DFT results

Task: estimate the transition-state theory on rev-vdW-DF2//r2SCAN+rVV10 result for the reaction [C11H19O2]* + Mo(CO)6 → [C11H19O2]Mo(CO)5* + CO at a full inhibitor layer of 2,2,6,6-tetramethyl-3,5-heptanedione (enol) (bound by Hthd + NH2* → C11H19O2* + NH3; 1.7 per nm²) on amorphous Si3N4 film surface with NH2 and NH site densities of 4.3 and 4.3 nm⁻², respectively (1.16 nm² cell, gas at 10 Pa) (remark: not checked against measurements; its edge-sharing tetrahedra may be unusually reactive; one patch of a glass that a learned potential made; the slab has a lower form; with estimated vibrations).
Answer: log10 of the net rate per site in s⁻¹ at 150 °C, ignoring competing reactions -20.9, log10 of the net rate per site in s⁻¹ at 250 °C, ignoring competing reactions -17.0 and log10 of the net rate per site in s⁻¹ at 350 °C, ignoring competing reactions -14.3

Q: What does r2SCAN+rVV10 on rescaled rev-vdW-DF2 geometries give for Sb in place of one Ti atom 1.0 Å below the Si-terminated C54-TiSi2(111) surface (axes a < b < c, Sb relaxes off the site) (remark: the same calculation in rev-vdW-DF2 missed its lab check on pure metals; the clean surface is partly reconstructed)?
A: The substitution energy of Sb for Ti (Sb referenced to gas-phase SbH3 minus 3/2 H2, Ti to solid Ti) is 0.78 eV and the E_segr from a like site at 4.7 Å depth to this site (negative if exothermic) is -3.29 eV.

Q: What does r2SCAN+rVV10 give for the etch step (*O)2SiF2 + HF(g) + HF(g) → (*O)SiF3 + *OH + HF(g) (HF breaking the Si-O back bond, with a second HF as the proton's relay; once the site has reacted with 1 HF) on amorphous SiO2 with 1.4 free OH per nm² (at the Si that starts bonded to F at 1.58, F at 1.58, O at 1.59 and O at 1.60 Å, whose 1.60 Å bond breaks, 1.45 nm² cell) (remark: not checked against measurements; a better way to the gas may need less; one patch of a glass that a learned potential made; one site of one small amorphous model; the surface is metastable, as it has a lower form)?
A: The desorption energy of the gas-phase product is 0.53 eV.

Task: estimate the harmonic transition-state theory on rev-vdW-DF2 result for the reaction N2H4* → 2 NH2* on Ru(0001) precovered with 1.3 (EtCp) per nm² (1.59 nm² cell) (remark: this method missed its lab check on clean surfaces' barriers; any barrier to entering the layer is left out).
Answer: log10 of the unblocked reaction probability per gas-surface encounter at 300 °C (no blocking by the layer) 0.0

Q: What does RPBE//rev-vdW-DF2 give for the reaction CH2N(CH2)NH2* → CH2NCH2* + NH2* on Cu(111)?
A: The activation barrier relative to the adsorbed reactant is 0.78 eV.

Task: estimate the r2SCAN-D4//PBE0-D3(BJ) result for the gas-phase reaction Cu(P(CH3)3)(acac) → Cu(acac) + P(CH3)3 (acac: acetylacetonate) (remark: not checked against measurements).
Answer: reaction enthalpy ΔrH at T = 298 K 200.1 kJ/mol

Task: estimate the HSE06 on r2SCAN geometries result for an In atom (bonded to 5 O at 2.08 to 2.29 Å) in amorphous indium gallium zinc oxide with an atomic ratio of In:Ga:Zn = 2:1:1 (defect-free, quenched sample 3) (remark: such values missed their lab check, which had only other elements; a learned potential made the glass).
Answer: ¹¹⁵In quadrupolar coupling constant C_Q -240 MHz

Q: What does RPBE//rev-vdW-DF2 give for the reaction HiPr-amd* → iPr-amd* + H* on Co(0001) (HiPr-amd: N,N'-diisopropylacetamidine, iPr-amd: N,N'-diisopropylacetamidinate) (remark: not checked against measurements)?
A: The surface reaction energy ΔE, each adsorbate in its own cell is -0.56 eV.